DFT results

amorphous Si3N4 with surface densities of 4.3 NH2 and 4.3 NH per nm², (cyclopentadienyl)tris(dimethylamido)hafnium adsorbed on a full inhibitor layer of butyltrihydroxysilane (bound by Si(nBu)(OH)3 + NH2* → SiC4H11O3* + NH3; 3.4 per nm²), less one molecule per cell,, 1.16 nm² cell by transition-state theory on rev-vdW-DF2//r2SCAN+rVV10 (remark: not checked against measurements; one patch of a glass that a learned potential made; the reference layer relaxed to a lower form; the slab has a lower form; with estimated vibrations) → Arrhenius activation energy of molecular desorption (250 °C) 1.01 eV, log10 of the rate constant of molecular desorption in s⁻¹ (150 °C) 7.1, log10 of the rate constant of molecular desorption in s⁻¹ (250 °C) 9.4, log10 of the rate constant of molecular desorption in s⁻¹ (350 °C) 10.9
bare W(110) slab, pyrrole adsorbed, 1.13 nm² cell by transition-state theory on rev-vdW-DF2//r2SCAN+rVV10 (remark: this method missed its lab check on desorption) → Arrhenius activation energy of molecular desorption (250 °C) 2.35 eV, log10 of the rate constant of molecular desorption in s⁻¹ (150 °C) -9.3, log10 of the rate constant of molecular desorption in s⁻¹ (250 °C) -4.0, log10 of the rate constant of molecular desorption in s⁻¹ (350 °C) -0.3, log10 of the rate constant of molecular desorption in s⁻¹ (450 °C) 2.2
bare Si0.5Ge0.5(100), with buckled dimers (p(2×2)), GeH4 adsorbed, 1.22 nm² cell by transition-state theory on HSE06-D3(BJ)//r2SCAN+rVV10 (remark: not checked against measurements; one random arrangement of the alloy) → Arrhenius activation energy of molecular desorption (250 °C) 0.52 eV, log10 of the rate constant of molecular desorption in s⁻¹ (150 °C) 8.6, log10 of the rate constant of molecular desorption in s⁻¹ (250 °C) 9.8, log10 of the rate constant of molecular desorption in s⁻¹ (350 °C) 10.6, log10 of the rate constant of molecular desorption in s⁻¹ (450 °C) 11.2
amorphous SiO2 with 4.1 OH per nm², HCOOH adsorbed, 1.45 nm² cell by transition-state theory on HSE06-D3(BJ)//r2SCAN+rVV10 (remark: not checked against measurements; one patch of a glass that a learned potential made; the slab has a lower form) → Arrhenius activation energy of molecular desorption (250 °C) 0.79 eV, log10 of the rate constant of molecular desorption in s⁻¹ (150 °C) 7.8, log10 of the rate constant of molecular desorption in s⁻¹ (250 °C) 9.7, log10 of the rate constant of molecular desorption in s⁻¹ (350 °C) 10.9, log10 of the rate constant of molecular desorption in s⁻¹ (450 °C) 11.7
amorphous Al2O3 with 7.2 OH per nm², Mo(CO)6 adsorbed on a full inhibitor layer of ethanol (bound by EtOH + OH* → C2H5O* + H2O; 5.4 per nm²), 1.11 nm² cell by transition-state theory on r2SCAN+rVV10 (remark: not checked against measurements; one patch of a glass that a learned potential made; the slab has a lower form; with estimated vibrations) → Arrhenius activation energy of molecular desorption (250 °C) 0.47 eV, log10 of the prefactor of molecular desorption in s⁻¹ (250 °C) 16.4, log10 of the rate constant of molecular desorption in s⁻¹ (150 °C) 10.8, log10 of the rate constant of molecular desorption in s⁻¹ (250 °C) 11.9, log10 of the rate constant of molecular desorption in s⁻¹ (350 °C) 12.6
bare Mo(110) slab, Mo(C6H6)2 adsorbed on a full inhibitor layer of acetylacetone (enol) (bound by Hacac → C5H7O2* + ½ H2; 3.3 per nm²), 1.54 nm² cell by transition-state theory on r2SCAN+rVV10 (remark: not checked against measurements; a structure isn't fully relaxed; with estimated vibrations) → Arrhenius activation energy of molecular desorption (250 °C) 0.45 eV, log10 of the prefactor of molecular desorption in s⁻¹ (250 °C) 16.4, log10 of the rate constant of molecular desorption in s⁻¹ (150 °C) 11.0, log10 of the rate constant of molecular desorption in s⁻¹ (250 °C) 12.1, log10 of the rate constant of molecular desorption in s⁻¹ (350 °C) 12.8
clean TiN(100) surface, tricarbonyl(trimethylenemethane)ruthenium adsorbed on a full inhibitor layer of acetic acid (bound by AcOH → C2H3O2* + ½ H2; 5.6 per nm²), less one molecule per cell,, 1.78 nm² cell by transition-state theory on optB88-vdW//r2SCAN+rVV10 (remark: not checked against measurements; with estimated vibrations) → Arrhenius activation energy of molecular desorption (250 °C) 1.13 eV, log10 of the rate constant of molecular desorption in s⁻¹ (150 °C) 4.0, log10 of the rate constant of molecular desorption in s⁻¹ (250 °C) 6.6, log10 of the rate constant of molecular desorption in s⁻¹ (350 °C) 8.3
bare Cu(111), methoxo(methyl)bis(methylcyclopentadienyl)hafnium adsorbed on a full inhibitor layer of ethanol (bound by EtOH → C2H5O* + ½ H2; 4.7 per nm²), less one molecule per cell,, 1.48 nm² cell by transition-state theory on rev-vdW-DF2//r2SCAN+rVV10 (remark: not checked against measurements; the inhibitors move aside, over an unknown barrier; with estimated vibrations) → Arrhenius activation energy of molecular desorption (250 °C) 0.67 eV, log10 of the rate constant of molecular desorption in s⁻¹ (150 °C) 10.8, log10 of the rate constant of molecular desorption in s⁻¹ (250 °C) 12.3
bare Pt(111) slab, MoCl5 adsorbed on a full inhibitor layer of aniline (bound by aniline → aniline*; 1.8 per nm²), 1.67 nm² cell by transition-state theory on r2SCAN+rVV10 (remark: not checked against measurements; with estimated vibrations) → Arrhenius activation energy of molecular desorption (400 °C) 2.37 eV, log10 of the prefactor of molecular desorption in s⁻¹ (400 °C) 18.2, log10 of the rate constant of molecular desorption in s⁻¹ (250 °C) -4.7, log10 of the rate constant of molecular desorption in s⁻¹ (400 °C) 0.4, log10 of the rate constant of molecular desorption in s⁻¹ (550 °C) 3.6
a-WO3 surface (4.1 OH nm⁻²) representing the native oxide of tungsten, methoxo(methyl)bis(methylcyclopentadienyl)hafnium adsorbed, 1.46 nm² cell by transition-state theory on HSE06-D3(BJ)//r2SCAN+rVV10 (remark: not checked against measurements; one patch of a glass that a learned potential made) → Arrhenius activation energy of molecular desorption (250 °C) 1.33 eV, log10 of the rate constant of molecular desorption in s⁻¹ (150 °C) 5.3, log10 of the rate constant of molecular desorption in s⁻¹ (250 °C) 8.4, log10 of the rate constant of molecular desorption in s⁻¹ (350 °C) 10.4, log10 of the rate constant of molecular desorption in s⁻¹ (450 °C) 11.9
amorphous HfO2 surface with an OH density of 6.7 nm⁻², H2 adsorbed on a full inhibitor layer of (dimethylamino)trimethylsilane (bound by SiMe3(NMe2) + H* → SiC3H9* + C2H7N; 2.5 per nm²), 1.19 nm² cell by transition-state theory on r2SCAN+rVV10 (remark: this method missed its lab check on layers' densities and losses; one patch of a glass that a learned potential made) → Arrhenius activation energy of molecular desorption (250 °C) 0.03 eV, log10 of the prefactor of molecular desorption in s⁻¹ (250 °C) 13.3, log10 of the rate constant of molecular desorption in s⁻¹ (150 °C) 12.9, log10 of the rate constant of molecular desorption in s⁻¹ (250 °C) 13.0, log10 of the rate constant of molecular desorption in s⁻¹ (350 °C) 13.0, log10 of the rate constant of molecular desorption in s⁻¹ (450 °C) 13.1
monoclinic ZrO2(-111), hydroxylated (4.5 bridging OH per nm²), tetrakis(dimethylamido)hafnium adsorbed on a full inhibitor layer of bis(dimethylamino)dimethylsilane (bound by SiMe2(NMe2)2 + H* → SiC4H12N* + C2H7N; 2.3 per nm²), less one molecule per cell,, 1.33 nm² cell by transition-state theory on ωB97M-V//r2SCAN+rVV10 (remark: not checked against measurements; with estimated vibrations) → Arrhenius activation energy of molecular desorption (250 °C) 2.20 eV, log10 of the rate constant of molecular desorption in s⁻¹ (150 °C) -1.1, log10 of the rate constant of molecular desorption in s⁻¹ (250 °C) 3.9, log10 of the rate constant of molecular desorption in s⁻¹ (350 °C) 7.3
amorphous Ta2O5 with 4.7 OH per nm², bis(ethylcyclopentadienyl)ruthenium adsorbed on a full inhibitor layer of (dimethylamino)trimethylsilane (bound by SiMe3(NMe2) + H* → SiC3H9* + C2H7N; 3.9 per nm²), less one molecule per cell,, 1.27 nm² cell by transition-state theory on rev-vdW-DF2//r2SCAN+rVV10 (remark: not checked against measurements; crowded by its periodic images; one patch of a glass that a learned potential made; the slab has a lower form; with estimated vibrations) → Arrhenius activation energy of molecular desorption (250 °C) 0.59 eV, log10 of the rate constant of molecular desorption in s⁻¹ (150 °C) 11.2, log10 of the rate constant of molecular desorption in s⁻¹ (250 °C) 12.6
w-CoO(0001) with a bridging OH density of 5.7 × 10¹⁴ cm⁻² (Co native oxide model), tetrakis(dimethylamido)hafnium adsorbed on a full inhibitor layer of aniline (bound by aniline + OH* → C6H6N* + H2O; 3.6 per nm²), 1.40 nm² cell by transition-state theory on HSE06-D3(BJ)//r2SCAN+rVV10 (remark: not checked against measurements; with estimated vibrations) → Arrhenius activation energy of molecular desorption (250 °C) 0.76 eV, log10 of the rate constant of molecular desorption in s⁻¹ (150 °C) 10.0, log10 of the rate constant of molecular desorption in s⁻¹ (250 °C) 11.8, log10 of the rate constant of molecular desorption in s⁻¹ (350 °C) 12.9
amorphous MoO3 with 4.1 OH per nm² (a model of molybdenum's native oxide), bis(dimethylamino)dimethylsilane adsorbed, 1.46 nm² cell by transition-state theory on rev-vdW-DF2//r2SCAN+rVV10 (remark: not checked against measurements; an electron probably moves on adsorption; one patch of a glass that a learned potential made; the adsorbed molecule is an ion) → Arrhenius activation energy of molecular desorption (250 °C) 0.85 eV, log10 of the rate constant of molecular desorption in s⁻¹ (150 °C) 7.7, log10 of the rate constant of molecular desorption in s⁻¹ (250 °C) 9.6, log10 of the rate constant of molecular desorption in s⁻¹ (350 °C) 10.9, log10 of the rate constant of molecular desorption in s⁻¹ (450 °C) 11.8
amorphous TiO2 surface with an OH density of 4.1 nm⁻², butanethiol adsorbed, 1.46 nm² cell by transition-state theory on ωB97M-V//r2SCAN+rVV10 (remark: not checked against measurements; one patch of a glass that a learned potential made) → Arrhenius activation energy of molecular desorption (250 °C) 1.00 eV, log10 of the rate constant of molecular desorption in s⁻¹ (150 °C) 5.7, log10 of the rate constant of molecular desorption in s⁻¹ (250 °C) 8.0, log10 of the rate constant of molecular desorption in s⁻¹ (350 °C) 9.5, log10 of the rate constant of molecular desorption in s⁻¹ (450 °C) 10.6
bare Co(0001), bis(cyclopentadienyl)cobalt adsorbed on a full inhibitor layer of acetylacetone (enol) (bound by Hacac → C5H7O2* + ½ H2; 2.7 per nm²), less one molecule per cell,, 1.47 nm² cell by transition-state theory on optB88-vdW//r2SCAN+rVV10 (remark: not checked against measurements; with estimated vibrations) → Arrhenius activation energy of molecular desorption (250 °C) 1.27 eV, log10 of the rate constant of molecular desorption in s⁻¹ (150 °C) 3.3, log10 of the rate constant of molecular desorption in s⁻¹ (250 °C) 6.2, log10 of the rate constant of molecular desorption in s⁻¹ (350 °C) 8.1
clean TiC(100) surface, (dimethylamino)trimethylsilane adsorbed, 1.21 nm² cell by transition-state theory on optB88-vdW//r2SCAN+rVV10 (remark: not checked against measurements) → Arrhenius activation energy of molecular desorption (250 °C) 1.00 eV, log10 of the rate constant of molecular desorption in s⁻¹ (150 °C) 7.2, log10 of the rate constant of molecular desorption in s⁻¹ (250 °C) 9.5, log10 of the rate constant of molecular desorption in s⁻¹ (350 °C) 11.0, log10 of the rate constant of molecular desorption in s⁻¹ (450 °C) 12.1
bare Ru(0001) slab, hexafluoroacetylacetone (enol) adsorbed, 1.01 nm² cell by transition-state theory on rev-vdW-DF2//r2SCAN+rVV10 (remark: this method missed its lab check on desorption) → Arrhenius activation energy of molecular desorption (250 °C) 2.19 eV, log10 of the rate constant of molecular desorption in s⁻¹ (150 °C) -6.2, log10 of the rate constant of molecular desorption in s⁻¹ (250 °C) -1.2, log10 of the rate constant of molecular desorption in s⁻¹ (350 °C) 2.1, log10 of the rate constant of molecular desorption in s⁻¹ (450 °C) 4.6